DFT results

GaAs (gallium arsenide), complex of Te incorporated on the As sublattice and a vacancy on the Ga sublattice, charge -1, spin 1/2, about Cs symmetry, nucleus: As with 3 Ga at 2.42 to 2.45 Å, 3.68 Å from the atom with the most spin, mean of 2 alike by hybrid DFT (HSE06) (remark: sensitive to the k-mesh; the isotropic part lacks core polarization; in a test radical the isotropic part was over 25% off the all-electron value) -> arsenic-75 hyperfine tensor eigenvalue with the smallest absolute value 82.1 MHz, ⁷⁵As A-tensor principal value (second largest in magnitude) 83.6 MHz, largest-magnitude principal value of the ⁷⁵As hyperfine tensor 129 MHz